Calculated properties

At the DFT-PBEsol level, CuSbS2 (space group Pnma) shows a calculated band gap of 0.6 eV. In the lab, it shows a band gap of 1.5 eV.
According to DFT-PBEsol, a sheet of In3Al2GaSe6 has a lattice constant a of 6.679 Å, a mean distance to the nearest neighbour of 2.543 Å, a height between the outermost atoms of 5.122 Å, a shortest distance from Ga to its first shell of neighbours of 2.528 Å and a longest distance from Ga to its first shell of neighbours of 2.623 Å.